| Formula | Space group | Theory | Formation energy [eV per atom] |
|---|---|---|---|
| orthorhombic C3H7NO2 | P212121 | r2SCAN+rVV10 | -0.49 |
| orthorhombic Fe4PdPt3 | Pmmm | r2SCAN | -0.29 |